Computed values

| Formula | Case | Theory | Remark | Si 2p binding energy shift with respect to the same atom without the defect [eV] | ΔEB^initial(Si 2p) vs. the same atom without the defect [eV] | Screening part of the defect-induced Si 2p core-level shift (same atom, with vs. without the defect) [eV] |
|---|---|---|---|---|---|---|
| SiO2 on Si(110) | Si atom (bonded to 2 O at 1.61 to 1.62 Å, 1 N at 1.70 Å and 1 Si at 2.33 Å; bonded to the added N; 1.3 Å into the amorphous SiO2 from the interface) at a Si dangling bond (backed by two O and one Si) with added NH2 (charge 0; 1.7 Å into the amorphous SiO2 from the interface) in a stack | PBEsol ΔSCF on HSE06 geometries | atoms' shifts narrowly missed their lab check; one small model of the interface; the frozen core made Si's shifts 12% too large in test molecules | 0.11 | 0.04 | 0.07 |